BEEF-vdW on rev-vdW-DF2 geometries gives an ordered monolayer of the thiol C11H24OS (R-SH → RS* + ½ H2, R = 11-hydroxyundecyl) on clean iridium (111) surface (remark: this kind of calculation missed its lab check) a grafting density σ with minimum energy per molecule (σ = 3.93, 4.49 or 5.24) of 3.93 molecules/nm².
optB88-vdW on rev-vdW-DF2 geometries predicts that an ordered monolayer of the carboxylic acid C7H5F9O2 (R-COOH → RCOO* + H*, R = 1H,1H,2H,2H-perfluorohexyl, H* on a surface anion) on uncovered (110) surface of SnO2 with the rutile structure (remark: this kind of calculation missed its lab check; sensitive to the slab's thickness) has a grafting density σ with minimum energy per molecule (σ = 1.86, 2.33 or 3.11) of 1.86 molecules/nm².
rev-vdW-DF2 predicts that an ordered monolayer of C6H6O (R-OH → RO* + ½ H2, R = phenyl) on adsorbate-free TiN(100) (remark: this kind of calculation missed its lab check; at one density or more, a ring has leant over, and binds through its carbons) has a grafting density σ with minimum energy per molecule (σ = 3.2, 3.74 or 4.48) of 3.20 molecules/nm².
optB88-vdW on rev-vdW-DF2 geometries gives an ordered monolayer of the thiol C12H23F3S (R-SH → RS* + H*, R = 12,12,12-trifluorododecyl, H* on a surface anion) on uncovered (110) surface of TiO2 with the rutile structure (remark: this kind of calculation missed its lab check; sensitive to the slab's thickness; at one density or more, not every molecule is bonded to the surface; at one density or more, protons moved, so the layer isn't quite the equation's product) a grafting density σ with minimum energy per molecule (σ = 2.61, 3.49 or 3.92) of 2.61 molecules/nm².